Simulation summary

1. ferroelectric orthorhombic HfO2, O vacancy (VO), on O bonded to 4 Hf at 2.18 Å on average, magnetization 0 μB per cell at charge +2 and 1 μB per cell at charge +1, not the lowest-energy form at charge +1: DFT-r2SCAN (remark: such energies were too low in their lab check) vertical emission energy for recombination of a conduction band electron with the defect in charge state +2 0.61 eV, vertical electron photoionization energy of the defect in charge state +1 3.31 eV, vertical emission energy for radiative hole capture at charge state +1 1.63 eV, vertical photoionization energy for hole emission from charge state +2 4.33 eV